Compound  Case  Theory  Remark  Energy of the +1/0 transition level relative to the valence-band edge of In0.5Ga0.5As [eV]
near-interface V_As–F defect at Al2O3 on the cation-terminated In0.5Ga0.5As(001) surface  depth 4.9 Å in In0.5Ga0.5As from interface 1, upper cation-terminated In0.5Ga0.5As(001)/Al2O3 interface  TASK  one site in one model; one charge is only metastable; includes a wider rearrangement of the stack; the same calculation in HSE06 missed its lab check  -0.15